Fe$_{Co}$ in AgCoBa$_2$N (P4/mmm, #123) (substitution level 1/6) was studied in DFT-r2SCAN (remark: doubtful), where its density of states within about 0.4 eV of the Fermi level equals 0.458 states/eV per atom, its spin polarisation near the Fermi level equals 2.18 %, its net spin moment of the cell equals 1.253 μB and its largest spin moment on one atom equals 2.436 μB.